Simulation summary

## Cs2Th3Te6 (C2/m)
DFT-PBEsol results
volumetric mass density: 6.26 g cm⁻³
signed distance to the hull of all other phases (positive above): 62 meV/atom
D(EF): 0.62 per eV per atom

## Ta3NiBi12O28 (P1)
DFT (r2SCAN) results
remark: the magnetic order is undecided
net magnetic moment μ: 0.02 μ_B/atom

## Co7Mn (Fm-3m)
r2SCAN with the RPA's correction results
RPA-corrected mean E_vac for a set of vacancies: 1.51 eV

## monoclinic NaSbS2(0 1 0) (C2/c)
DFT (r2SCAN) results
ionization potential: 4.72 eV